Computed values

formula & system & theory & shortest Zn-Ni distance [Å] & shortest Zn-Al distance [Å] & expansion normal to the boundary, relative to the clean one [Å] \\
\hline
Zn substituting for Al at the Σ5 (310)[001] symmetric tilt grain boundary in CsCl-type NiAl & 1.29 solute atoms per nm² & r²SCAN & 2.45 & 2.47 & -0.02 \\